Simulation summary

## Mo₄Pd₇Pt (C2)
SevenNet-0 (machine-learned potential) results
heat of formation: -0.18 eV atom⁻¹

## Mg₃Au₂Ge₄ (C2/m)
MS1 results
remark: doubtful: it includes the strain energy of another functional's geometry
heat of formation: -0.25 eV atom⁻¹

## NbWSe₄ (Pmma)
PET-OMat-S (machine-learned potential) results
remark: doubtful: it includes the strain energy of another functional's geometry
heat of formation: -0.70 eV atom⁻¹

## CrPO₅ (P4/n)
DFT (LDA) results
remark: doubtful: it includes the strain energy of another functional's geometry
heat of formation: -2.25 eV atom⁻¹